DFT results

We ran r2SCAN+D3(BJ)-ATM on LiNbO2 [P63/mmc] (-3% uniaxial strain along [11-20], other dimensions held) and found that its static relative permittivity is 14.
We ran DFT (r2SCAN) on NaLiCdO2 [C2/m, #12] and found that its static relative permittivity is 11.
When BaPbSSe [R3m] is calculated with DFT-PBEsol, the static relative permittivity is 29.
When BaSiP2O8 [C2/m, #12] (at 6 GPa) is calculated with DFT-PBEsol, the static relative permittivity is 8.